DFT results

Calculations on the gas-phase reaction ReCp(CO)2(NMe3) → ReCp(CO)(NMe3) + CO with a collision-limit estimate on ωB97M-V//PBE0-D3(BJ) (remark: not checked against measurements) yield a log10 of an upper bound on the high-pressure rate constant in s⁻¹ at 200 °C of -10.0, a log10 of an upper bound on the high-pressure rate constant in s⁻¹ at 300 °C of -5.0 and a log10 of an upper bound on the high-pressure rate constant in s⁻¹ at 400 °C of -1.5.
Calculations on the band of the symmetric C-H stretch of CH3 bonded to Si (3 modes per cell) at the reacting site after the step O-H* + SiMe3(NMe2) → O-SiMe3* + HNMe2 on hydroxylated bixbyite-type In2O3(111) (3.4 bridging OH nm⁻²) (1.8 nm² supercell) with r²SCAN+rVV10 (remark: noisy force constants; the product may have lower forms) yield a longitudinal Cartesian force constant between the bonded atoms of 29.5 eV/Å².
Calculations on the 180° domain wall on (10-10) in wurtzite ZnO (the zigzag inversion boundary IDB*, at -3% biaxial strain across the polar axis) with r²SCAN+rVV10 (remark: not checked against measurements) yield a domain wall formation energy (DWE) of 224.9 mJ/m², an areal energy barrier for rigid domain-wall motion by one step of 360.9 mJ/m², a critical field for barrierless motion of the entire domain wall at 0 K of 25 MV/cm and a ΔP across the domain wall of 198.0 μC cm⁻².
With transition-state theory on HSE06-D3(BJ)//r²SCAN+rVV10, we obtain for the reaction Ru(tmm)(CO)3 → Ru(tmm)(CO)2* + CO (Ru(tmm)(CO)3 = tricarbonyl(trimethylenemethane)ruthenium) at a full inhibitor layer of butylphosphonic acid (bound by BuPO3H2 + OH* → PC4H10O3* + H2O; 5.6 per nm²), less one molecule per cell, on Cu2O(100) with 5.6 bridging OH per nm² (a model of copper's native oxide) (1.43 nm² cell, gas at 10 Pa) (remark: not checked against measurements; a structure isn't fully relaxed; a surface atom is drawn up, over an unknown barrier; from a constrained structure, not a true saddle; the final products' energy is unknown; the reference layer relaxed to a lower form; with estimated vibrations) a log10(net TOF / s⁻¹) at 150 °C, without competing reactions of -45.3, a log10(net TOF / s⁻¹) at 250 °C, without competing reactions of -36.9 and a log10(net TOF / s⁻¹) at 350 °C, without competing reactions of -31.1.
Calculations on one Cs atom on a free-standing trigonal-prismatic (1H) MoSe2 monolayer lacking one Se atom in the upper face and the Se atom directly beneath it with RPBE on r²SCAN+rVV10 geometries (remark: not checked against measurements; assumes that the spin changes freely) yield a penetration barrier through the sheet from the landing site of 6.24 eV.
With r²SCAN+rVV10//rev-vdW-DF2, we obtain for the reaction WF6* + Si* → WF5* + SiF* on Si-terminated tetragonal WSi2(112) (remark: this method puts whole depositions too far uphill; the surface itself rearranges) an energy change of the surface reaction, each species adsorbed on its own of -0.65 eV.
With HSE06 on r²SCAN geometries, we obtain for a Ga atom (bonded to 4 O; 3.27 Å from the defect) at interstitial H (charge +1; as a hydroxyl; nearest metals Ga at 2.4 Å, Zn at 2.4 Å, In at 3.1 Å, Ga at 3.3 Å and Ga at 3.3 Å) in low-density non-crystalline InGaZnO4 (mass density 5.24 g/cm³) (remark: such values missed their lab check; a learned potential made the glass) a NQCC C_Q for Ga-71 of -19.2 MHz.
With optB88-vdW//rev-vdW-DF2, we obtain for the reaction SiCl(CH3)3* → Si(CH3)3* + Cl* on Mo(110) (remark: the same calculation in rev-vdW-DF2 missed its lab check) an activation barrier relative to the adsorbed reactant of 0.42 eV and a transition-state energy relative to the gas-phase reactant of -0.34 eV.
Calculations on a Si atom (bonded to 4 N at 1.66 to 1.78 Å; 2.2 Å from the defect's centre; 2.7 Å into the amorphous Si3N4 from the interface at the N face (000-1) of Al0.25Ga0.75N) at an N vacancy (charge +3; 2.3 Å into the amorphous Si3N4 from the interface at the N face (000-1) of Al0.25Ga0.75N) in a stack of Si3N4 on polar Al0.25Ga0.75N surfaces with PBEsol ΔSCF on HSE06 geometries (remark: atoms' shifts narrowly missed their lab check; one small model of the interface; includes a wider rearrangement of the stack; the frozen core made Si's shifts 12% too large in test molecules) yield a Si 2p core-level shift relative to the same atom in the defect-free structure of 0.65 eV, a Si 2p initial-state shift referenced to the same atom without the defect of 0.48 eV and a Si 2p ΔBE, final-state part (with defect minus without, same atom) of 0.17 eV.
Calculations on the gas-phase ligand exchange SiCl4 + SiH2Cl2 → SiHCl3 + SiHCl3 with CCSD(T)//ωB97X-D3(BJ) (remark: not checked against measurements) yield a ΔH‡(298 K) relative to separated reactants on the singlet surface of 191.7 kJ mol⁻¹.
With DD-r²SCAN, we obtain for V_Ge in alpha-quartz GeO2 (lowest-energy structure taken separately for each charge) (remark: depends on the cell's size; not checked against measurements) a relaxation volume in charge state -2 with the Fermi level at the valence band maximum of -37.3 Å^3, a relaxation volume ΔV_rel of the -2 charge state, Fermi energy at the conduction band edge of -52.4 Å^3, a change in formation energy per unit tensile biaxial strain in the (001) plane for charge state -2 with the Fermi level at the valence band maximum of 192 meV/%, a dE_f/dε for uniaxial stress ∥ [100] (ε > 0 in tension, q = -2, E_F = E_VBM, min. over orientations) of -67 meV/% and a strain coefficient of the formation energy (tension positive) for uniaxial loading along [100] with free lateral relaxation, most positive over orientations, charge -2, Fermi level at E_V of 179 meV/%.
Calculations on an Mo atom inserted into amorphous Zr2Al2O7 (charge state 0, averaged over cells) with PBEsol on r²SCAN geometries (remark: not checked against measurements; a learned potential made the glass) yield an effective migration barrier over 10 Å, measured from the lowest site of 3.83 eV.
With rev-vdW-DF2, we obtain for Rh(CH3NC(CH3)NCH2)(CO)2 adsorbed on Rh(111) (remark: a bond is so stretched that an adsorbate may be little more than its pieces; a ligand is bound by another atom than usual) a Rh–N bond distance in the adsorbate of 2.13 Å and a largest C-O bond length inside the adsorbate of 1.23 Å.
Calculations on 2,2,6,6-tetramethyl-3,5-heptanedione (enol) adsorbed on clean tungsten (110) surface (1.48 nm² surface unit cell) with r²SCAN+rVV10 yield a d_min(O_molecule–W_surface) of 2.00 Å, a d_min(C_molecule–W_surface) of 2.20 Å, a maximum adsorption-induced C–O bond stretching in the molecule of 18 % and a Bader charge of the adsorbate of -1.43 e.
Calculations on H-doped 180° (010) domain wall (H on the O site) in the polar orthorhombic Pca2_1 phase of HfO2 (locally Pbca wall with tetragonal-mode reversal but no polar-layer shift, moving with O going through the metal plane, one q = +1 defect per 53 Å² of wall, located at (0.25, 0.25, 0.25) in the non-polar parent cell, 4-fold O site) with r²SCAN on r²SCAN+rVV10 geometries (remark: not checked against measurements) yield a domain-wall propagation barrier in the absence of the defect, at equal wall area of 0.856 eV.
Calculations on orthorhombic YNiGe (Pnma) (relaxed using the r2SCAN functional, b the shortest axis and c the longest) with r²SCAN + Boltzmann transport with a constant mean free path (remark: not checked against measurements) yield a three-axis-averaged transverse orbital Δρ/ρ(0) at Bℓ = 100 T nm (ℓ the mean free path) of 2.3 %, a three-axis-averaged transverse orbital Δρ/ρ(0) at Bℓ = 1000 T nm (ℓ the mean free path) of 47 %, a longitudinal orbital MR ratio [ρ(B) − ρ(0)]/ρ(0) at Bℓ = 100 T nm, three-axis mean of 1.3 % and a longitudinal orbital MR ratio [ρ(B) − ρ(0)]/ρ(0) at Bℓ = 1000 T nm, three-axis mean of 23 %.
With DFT-r2SCAN, we obtain for slip by 1/2[1-10] on (110) in ZrN (Fm-3m) (under 2% tensile biaxial strain in the plane) a Burgers vector magnitude of the slip of 3.308 Å.
With ωB97M-V//ωB97X-D3(BJ), we obtain for the reaction MoO2ClBr⁺(g) → MoO2Cl⁺(g) + Br(g) (remark: not checked against measurements) a dissociation energy D_0 of 1.71 eV.
With DFT-HSE06, we obtain for a vacancy of Se in free-standing monolayer WSe2 (2H) under 2% biaxial compression (remark: such sites, shapes and spins missed their lab check) a net spin magnetic moment (q = 0) of 0.0 μB and a net spin magnetic moment (q = -1) of 1 μB.
With a collision-limit estimate on r²SCAN-D4//PBE0-D3(BJ), we obtain for the gas-phase reaction ZnMe(NHEt) → ZnMe + NHEt (remark: not checked against measurements) a log10 of an upper bound on the high-pressure rate constant in s⁻¹ at 200 °C of -15.3, a log10 of an upper bound on the high-pressure rate constant in s⁻¹ at 300 °C of -9.5 and a log10 of an upper bound on the high-pressure rate constant in s⁻¹ at 400 °C of -5.4.
With DFT-PBEsol, we obtain for the perovskite modification of SrTiO3 (coherent (110) film on SrMoO3, SG P1, axes a_pc ≤ b_pc, monodomain, 0 K, const. strain) (remark: the same calculation in r2SCAN+rVV10 missed its lab check; seems to include a switch that may be irreversible; the cell is polar, so this may be a frozen ferroelectric's response; omits the quantum motion that keeps real SrTiO3 non-polar) a large-signal out-of-plane permittivity over ±1 MV/cm of 288, a through-thickness polarization induced by a 1 MV/cm field (polarity with the weaker response) of 25.01 μC cm⁻² and a stored energy density at an out-of-plane field of 1 MV/cm in the stiffer direction of 4.69 J/cm³.
With r²SCAN molecular dynamics, we obtain for one impact of a neutral 4 eV Xe atom on bare Pt(111) (incident at 45° from the normal, on a line that passes 1.31 Å from Pt at the top and 1.61 Å from Pt at the top, slab at 0 K, depths below the host's highest atom, negative above it) (remark: one trajectory, not a mean) a potential energy change at 449 fs of 0.63 eV.
Calculations on the reaction Al-N + H2O → Al-OH + H-N of one molecule with one Al-N bond in Al3O3N in non-crystalline form (at one 1.82 Å bond picked as typical, with the attacked Al bonded to 2 O and 2 N, and the leaving N to 4 Al at angles of 106°, 115° and 127° to the bond, before the molecule comes) with r²SCAN+rVV10 (remark: a learned potential made the glass) yield a Bader charge on Al at the site of attack of 2.43 e and a Bader charge on the leaving N atom of -2.39 e.
With LAK on r²SCAN geometries, we obtain for an In atom (neighbours O at 2.08, 2.12, 2.13, 2.18 and 2.20 Å; nearest metal Zn at 3.04 Å; 4.82 Å from the defect) at an O vacancy (charge +1; the missing O was bonded to 2 In and 2 Zn; nearest metals In at 2.0 Å, Zn at 2.1 Å, In at 2.2 Å, Zn at 2.6 Å and Ga at 3.6 Å) in amorphous InGaZnO_x (In/Ga/Zn molar ratio 5/1/6) (remark: not checked against measurements; a learned potential made the glass; the isotropic part lacks core polarization; this form is never the stable one in HSE06) an A_iso(¹¹⁵In) of 21.0 MHz, a smallest-magnitude eigenvalue of the In-115 hyperfine matrix of 19.9 MHz, a principal hyperfine parameter A_ii of ¹¹⁵In (second largest in magnitude) of 20.0 MHz and an A_max(¹¹⁵In) (hyperfine principal value of largest magnitude) of 23.2 MHz.